Calculated properties

[r2SCAN] magnesium gold arsenide MgAuAs in P6_3/mmc: Au–As nearest-neighbor distance = 2.51 Å, Mg–Au nearest-neighbor distance = 3.10 Å
[r2SCAN] lithium barium beryllium oxide Li2BaBe4O6 in P4/ncc: Be–O nearest-neighbor distance = 1.61 Å, Li–O nearest-neighbor distance = 1.96 Å, Ba–O nearest-neighbor distance = 2.77 Å